We ran r²SCAN with a full core hole on an O atom (neighbours In at 2.05 Å (which has 5 O), Zn at 2.06 Å (4 O), Zn at 2.06 Å (4 O), Zn at 2.09 Å (4 O)) in amorphous InGaZnO4 of low density (5.24 g/cm³) (defect-free, quenched sample 4, 1 eV broadening, energy scale calibrated to ZnO's measured peak) (remark: not checked against measurements; a learned potential made the glass) and found that its O K-edge absorption cross section at the 1st of 2 peaks is 1.06 Mb and its σ_abs at O K-edge peak 2 of 2 is 1.02 Mb.